Simulation summary

[r2SCAN+rVV10] R-3c Ga2O3(01-12)/P6_3/mmc MoS2(0001) interface, lattice match 2: ideal work of separation = 0.474 J/m2, shortest nearest-neighbour distance across the interface = 2.91 Å, interface dipole (ID) = 0.366 eV
[r2SCAN+rVV10 with HSE06 band edges] P63/mmc Zr(10-11) on P63cm YInO3(10-10) (remark: this method failed a lab check: a barrier's change between two metals on one substrate): n-type Schottky barrier = 0.279 eV, p-type Schottky barrier = 3.29 eV
[r²SCAN] Ta-Os compound TaOs (Pmma, orthorhombic): volume per atom = 16.0 Å³/atom
[r2SCAN+rVV10 with HSE06 band edges] Fm-3m Ag(110) on a Fddd Sc2Te3(001) substrate (remark: this method failed a lab check: a barrier's change between two metals on one substrate): n-type Schottky barrier = 0.141 eV, p-type Schottky barrier = 0.187 eV
[r2SCAN+rVV10] Cu2WS4/BiITe vdW heterojunction: E_b = 11.8 meV Å⁻², interfacial distance = 3.36 Å, interfacial dipole shift = 0.0505 eV
[r2SCAN+rVV10] Pnma BaI2(100)/Pnma MoO3(100) interface: ideal work of separation = 0.173 J/m2, shortest nearest-neighbour distance across the interface = 3.06 Å, interface dipole (ID) = 0.104 eV
[r2SCAN+rVV10] single-layer TiS3 on a Zr(10-10) electrode (remark: the sheet didn't stay whole): unrelaxed W_sep = 9.07 J/m2, vertical separation d_z at the interface = 1.16 Å, WF of the contact = 3.71 eV, change in vacuum level upon adsorption of the 2D material = 1.09 eV
[r2SCAN with hybrid band edges] 4H-SiC–a-Mg2Nb2O7 interface (remark: a learned potential made the glass): valence band offset (barrier for holes from 4H-SiC into Mg2Nb2O7) = 2.58 eV
[r2SCAN+rVV10] I4/mmm In(101)/P6_3/mmc ZrNi3(0001) interface: ideal work of separation = 2.71 J/m2, shortest nearest-neighbour distance across the interface = 2.59 Å, Φ(In) − Φ(ZrNi3) = -0.772 eV
[r2SCAN+rVV10 with HSE06 band edges] P-43m Cu3TaS4(110) on F-43m BN(110): valence band offset E_v(Cu3TaS4) − E_v(BN) = 1.67 eV, conduction band offset E_c(Cu3TaS4) − E_c(BN) = -1.27 eV
[r2SCAN with HSE06 band edges] a-HfO2 with a Be3Ti overlayer (remark: a learned potential made the glass; doubtful): p-type Schottky barrier = 4.21 eV
[r2SCAN+rVV10] Pm-3m CoAl(110)/P6_3/mmc Er(0001) interface: ideal work of separation = 3.51 J/m2, shortest nearest-neighbour distance across the interface = 2.60 Å, Φ(CoAl) − Φ(Er) = 1.62 eV
[r2SCAN+rVV10 with HSE06 band edges] P2/c InTaO4(010) on P-3m1 Tm2O2S(01-11) (remark: 4f levels left out): valence band offset E_v(InTaO4) − E_v(Tm2O2S) = -2.12 eV, conduction band offset E_c(InTaO4) − E_c(Tm2O2S) = -0.892 eV
[r2SCAN+rVV10 with HSE06 band edges] Pa-3 CuS2(100) on a P4/nmm CaHCl(001) substrate (remark: this method failed a lab check: a barrier's change between two metals on one substrate): n-type Schottky barrier = 3.10 eV, p-type Schottky barrier = 1.82 eV
[r²SCAN] Y-Pb compound Y5Pb3 (P6_3/mcm, hexagonal): G = 44 GPa, Young modulus = 107 GPa
[r2SCAN+rVV10] Cu(111)/AlF3(10−10): film–substrate separation = 2.52 Å
[r²SCAN] Mn-Ga compound MnGa2 (P4/mmm, tetragonal): largest atom-resolved magnetic moment = 2.53 μ_B, net magnetization = 0.00 T, absolute value of the spin polarization at E_F = 0.00 %, E(lowest non-FM order) − E(FM) = -30 meV per magnetic atom
[r2SCAN+rVV10] P-6m2 NbN(10-10)/Fm-3m CaO(100) interface, lattice match 2: shortest nearest-neighbour distance across the interface = 2.67 Å, interface dipole (ID) = 1.12 eV
[r2SCAN+rVV10] Au(111)/polar orthorhombic hafnia-type HfO2(210): film–substrate separation = 2.16 Å
[r2SCAN+rVV10] I4/mmm Mn2Au(001) on P4/nmm BaHBr(001): shortest nearest-neighbour distance across the interface = 2.80 Å, interface dipole (ID) = 0.542 eV
[r2SCAN+rVV10 with HSE06 band edges] R-3m TlErS2(0001) on R-3m NaErS2(0001) (remark: 4f levels left out): valence band offset E_v(TlErS2) − E_v(NaErS2) = 1.19 eV, conduction band offset E_c(TlErS2) − E_c(NaErS2) = -0.141 eV
[HSE06+SOC] InAs0.8125P0.1875/In0.1875Al0.8125As on InP(001): conduction band offset E_c(In0.1875Al0.8125As) − E_c(InAs0.8125P0.1875) = 0.858 eV, valence band offset E_v(InAs0.8125P0.1875) − E_v(In0.1875Al0.8125As) = 0.384 eV, theoretical E_g(InAs0.8125P0.1875) = 0.511 eV, theoretical E_g(In0.1875Al0.8125As) = 1.75 eV
[HSE06] Zn2GaO2N (Cmc21): theoretical lowest direct bandgap = 2.67 eV, theoretical energy gap including spin-orbit interaction = 2.67 eV
[r2SCAN+rVV10] I4/mmm WSi2(001)/Fm-3m TaN(100) interface: ideal work of separation = 3.43 J/m2, shortest nearest-neighbour distance across the interface = 1.78 Å, Φ(WSi2) − Φ(TaN) = 1.52 eV